Calculated properties

At the BSE on r2SCAN level, (NO)F·3HF (R3) shows a linear dichroism at the O 1s absorption edge of 14.79 Mb and an energy of the first O K-edge peak below the conduction band minimum (BSE) of 8.1 eV.
According to BSE on r2SCAN, WNa2OF6 (No. 8) has a linear dichroism at the O 1s absorption edge of 7.81 Mb and an energy of the first O K-edge peak below the conduction band minimum (BSE) of 5.5 eV.
According to BSE on r2SCAN, Li4CaO6 (No. 188) has a linear dichroism at the O 1s absorption edge of 16.15 Mb and an energy of the first O K-edge peak below the conduction band minimum (BSE) of 4.6 eV.
According to BSE on r2SCAN, WSbOF9 (No. 85) has a linear dichroism at the O 1s absorption edge of 6.09 Mb and an energy of the first O K-edge peak below the conduction band minimum (BSE) of 4.3 eV.
According to BSE on r2SCAN, RuScNOF6 (No. 8) has a linear dichroism at the O 1s absorption edge of 10.07 Mb and an energy of the first O K-edge peak below the conduction band minimum (BSE) of 5.1 eV.
At the BSE on r2SCAN level, OF9P (No. 173) shows a linear dichroism at the O 1s absorption edge of 16.30 Mb and an energy of the first O K-edge peak below the conduction band minimum (BSE) of 4.3 eV.
At the BSE on r2SCAN level, K4O2Br2 (No. 139) shows a linear dichroism at the O 1s absorption edge of 16.06 Mb and an energy of the first O K-edge peak below the conduction band minimum (BSE) of 3.0 eV.
According to BSE on r2SCAN, CuCOBF4 (No. 160) has a linear dichroism at the O 1s absorption edge of 11.25 Mb and an energy of the first O K-edge peak below the conduction band minimum (BSE) of 7.2 eV.
At the BSE on r2SCAN level, nitrosyl hexafluorophosphate ((NO)(PF6)) (No. 160) shows a linear dichroism at the O 1s absorption edge of 15.84 Mb and an energy of the first O K-edge peak below the conduction band minimum (BSE) of 8.6 eV.
According to BSE on r2SCAN, (NO)(BF4) (Pnma) has a linear dichroism at the O 1s absorption edge of 10.45 Mb and an energy of the first O K-edge peak below the conduction band minimum (BSE) of 7.7 eV.
According to BSE on r2SCAN, Bi2NOF11 (No. 1) has a linear dichroism at the O 1s absorption edge of 15.10 Mb and an energy of the first O K-edge peak below the conduction band minimum (BSE) of 6.8 eV.
At the BSE on r2SCAN level, oxygen difluoride (OF2) (No. 41) shows a linear dichroism at the O 1s absorption edge of 17.79 Mb and an energy of the first O K-edge peak below the conduction band minimum (BSE) of 9.7 eV.
At the BSE on r2SCAN level, Ca2O2F2 (No. 164) shows a linear dichroism at the O 1s absorption edge of 15.36 Mb and an energy of the first O K-edge peak below the conduction band minimum (BSE) of 5.3 eV.
According to BSE on r2SCAN, OF7P (No. 2) has a linear dichroism at the O 1s absorption edge of 24.13 Mb and an energy of the first O K-edge peak below the conduction band minimum (BSE) of 8.9 eV.
According to BSE on r2SCAN, (OF2)(SF6) (P1) has a linear dichroism at the O 1s absorption edge of 24.20 Mb and an energy of the first O K-edge peak below the conduction band minimum (BSE) of 9.2 eV.
According to BSE on r2SCAN, Ga3OCl5 (No. 2) has a linear dichroism at the O 1s absorption edge of 5.45 Mb and an energy of the first O K-edge peak below the conduction band minimum (BSE) of 1.0 eV.
According to BSE on r2SCAN, AlNOF4 (No. 4) has a linear dichroism at the O 1s absorption edge of 14.05 Mb and an energy of the first O K-edge peak below the conduction band minimum (BSE) of 6.9 eV.
According to BSE on r2SCAN, MgAlNOF6 (Ima2) has a linear dichroism at the O 1s absorption edge of 10.94 Mb and an energy of the first O K-edge peak below the conduction band minimum (BSE) of 7.3 eV.
At the BSE on r2SCAN level, Hf7SiO16 (No. 1) shows a linear dichroism at the O 1s absorption edge of 3.18 Mb and an energy of the first O K-edge peak below the conduction band minimum (BSE) of 0.9 eV.
At the BSE on r2SCAN level, K3O2Br (No. 123) shows a linear dichroism at the O 1s absorption edge of 16.36 Mb and an energy of the first O K-edge peak below the conduction band minimum (BSE) of 3.0 eV.
According to BSE on r2SCAN, CsNaY3O2F9 (No. 187) has a linear dichroism at the O 1s absorption edge of 18.11 Mb and an energy of the first O K-edge peak below the conduction band minimum (BSE) of 6.0 eV.
At the BSE on r2SCAN level, nitrosyl hexafluoroarsenate ((NO)(AsF6)) (No. 1) shows a linear dichroism at the O 1s absorption edge of 15.54 Mb and an energy of the first O K-edge peak below the conduction band minimum (BSE) of 8.0 eV.
According to BSE on r2SCAN, CaP3NOF18 (P1) has a linear dichroism at the O 1s absorption edge of 15.63 Mb and an energy of the first O K-edge peak below the conduction band minimum (BSE) of 8.4 eV.
At the BSE on r2SCAN level, K4Hf2O2F10 (No. 58) shows a linear dichroism at the O 1s absorption edge of 16.96 Mb and an energy of the first O K-edge peak below the conduction band minimum (BSE) of 6.6 eV.
At the BSE on r2SCAN level, Cu2SiC2O2F6 (No. 147) shows a linear dichroism at the O 1s absorption edge of 10.76 Mb and an energy of the first O K-edge peak below the conduction band minimum (BSE) of 7.0 eV.
At the BSE on r2SCAN level, Föppl-structure dilithium peroxide shows a linear dichroism at the O 1s absorption edge of 17.00 Mb and an energy of the first O K-edge peak below the conduction band minimum (BSE) of 5.1 eV.
According to BSE on r2SCAN, N2O2B3F11 (No. 5) has a linear dichroism at the O 1s absorption edge of 14.95 Mb and an energy of the first O K-edge peak below the conduction band minimum (BSE) of 7.2 eV.
According to BSE on r2SCAN, Ca(OF2)2(PF6)2 (P-1) has a linear dichroism at the O 1s absorption edge of 24.02 Mb and an energy of the first O K-edge peak below the conduction band minimum (BSE) of 9.1 eV.